Simulation summary

DFT-HSE06 gives Si2C (010) [P2/m, No. 10] (7.7 Å thick) a near-Fermi-level density of states (DOS, window half-width ≈ 0.2 eV) of 0.199 states/eV per atom.
DFT-r2SCAN predicts that HfIrSn (110) [F-43m, No. 216] (6.7 Å thick) has a near-Fermi-level density of states (DOS, window half-width ≈ 0.2 eV) of 0.986 states/eV per atom.
WC gives a (110) surface slab of LaYRuCu (thickness ≈ 7 Å, Au substituted for the outermost Cu) a near-Fermi-level density of states (DOS, window half-width ≈ 0.2 eV) of 0.634 states/eV per atom.
r²SCAN+rVV10+SOC gives SrLaIr2Ga2 (11-20) [P-3m1, No. 164] (4.3 Å thick) (remark: doubtful) a near-Fermi-level density of states (DOS, window half-width ≈ 0.2 eV) of 0.553 states/eV per atom.
DFT-PBEsol predicts that a (10-10) film of CaAg2In (about 8 Å thick (on the ordered crystal's own axes), with Cd for the outermost Ag) has a near-Fermi-level density of states (DOS, window half-width ≈ 0.2 eV) of 0.505 states/eV per atom.
DFT-r2SCAN gives a (10-10) surface slab of La3IrNi2Zn3 (roughly 12 angstroms thick, using the ordered phase's crystallographic axes, outermost lanthanum atoms replaced by cerium) a near-Fermi-level density of states (DOS, window half-width ≈ 0.2 eV) of 1.035 states/eV per atom, a spin polarization near the Fermi level of 31.15 % and a highest spin magnetic moment among all atomic sites of 0.930 Bohr magnetons.
DFT-r2SCAN gives La3GaO [C2/m, No. 12] a near-Fermi-level density of states (DOS, window half-width ≈ 0.2 eV) of 0.788 states/eV per atom.
DFT-r2SCAN gives LaY4P5 (001) [Immm, No. 71] (10.0 Å thick) a near-Fermi-level density of states (DOS, window half-width ≈ 0.2 eV) of 0.207 states/eV per atom.
HSE12s predicts that InAu2Sb (11-20) [R-3m, No. 166] (10.4 Å thick) has a near-Fermi-level density of states (DOS, window half-width ≈ 0.2 eV) of 0.454 states/eV per atom.
vdW-DF-cx predicts that TiMo2Al (110) [F-43m, No. 216] (6.6 Å thick) has a near-Fermi-level density of states (DOS, window half-width ≈ 0.2 eV) of 0.823 states/eV per atom.
DFT-HSE06 predicts that NiCuIn4 (101) [P4/mmm, No. 123] (7.1 Å thick) has a near-Fermi-level density of states (DOS, window half-width ≈ 0.2 eV) of 0.419 states/eV per atom.
DFT (LDA) gives the (010) surface of Sc3P [Pnma] (12.4 Å film) a near-Fermi-level density of states (DOS, window half-width ≈ 0.2 eV) of 1.271 states/eV per atom.